With r2SCAN+rVV10, we obtain for a free-standing Hf<sub>0.5</sub>Zr<sub>0.5</sub>O<sub>2</sub> slab (parent phase: polar orthorhombic Pca21, orientation: (111), cation layers: 3) (c-axis polarization, plane-by-plane Hf/Zr alternation, 1×2 surface supercell, 1 extra O²⁻ on the positive surface and as many missing from the negative surface per 91 Å²) (remark: not checked against measurements) a relative change in interlayer spacing from the bulk value for cation layers 1 and 2 (layer 1 at the positive face of the polarisation) of 2.1 % and a relative change in interlayer spacing from the bulk value for cation layers 2 and 3 (layer 1 at the positive face of the polarisation) of -0.4 %.
Calculations on a free-standing (-101) slab of monoclinic (P21/c) HfO<sub>2</sub> with 8 cation layers (with 1 NH in place of 1 O per face in a 35 Å² surface unit cell) with r2SCAN+rVV10 (remark: not checked against measurements) yield a cation interlayer relaxation Δd_1,2 vs. bulk (counted from the surface inward, top and bottom averaged) of -8.5 %, a cation interlayer relaxation Δd_2,3 vs. bulk (counted from the surface inward, top and bottom averaged) of 0.0 %, a cation interlayer relaxation Δd_3,4 vs. bulk (counted from the surface inward, top and bottom averaged) of 0.7 % and a cation interlayer relaxation Δd_4,5 vs. bulk (counted from the surface inward, top and bottom averaged) of -0.9 %.
With r2SCAN+rVV10, we obtain for a free-standing (101) slab of tetragonal (P42/nmc) ZrO<sub>2</sub> with 8 cation layers (orientation given for a 3.6 × 3.6 × 5.2 Å bulk cell, top and bottom each with 4 × (O exchanged for 2 F) per 45 Å²) (remark: not checked against measurements; it may have no barrier to the lower form; only metastable) a Δd_1,2/d<sub>bulk</sub> (cation layers counted from the higher-vacuum-level face) of 4.5 %, a Δd_2,3/d<sub>bulk</sub> (cation layers counted from the higher-vacuum-level face) of 0.8 %, a Δd_3,4/d<sub>bulk</sub> (cation layers counted from the higher-vacuum-level face) of 0.2 %, a Δd_4,5/d<sub>bulk</sub> (cation layers counted from the higher-vacuum-level face) of 0.1 %, a Δd_5,6/d<sub>bulk</sub> (cation layers counted from the higher-vacuum-level face) of 0.5 % and a Δd_6,7/d<sub>bulk</sub> (cation layers counted from the higher-vacuum-level face) of 1.0 %.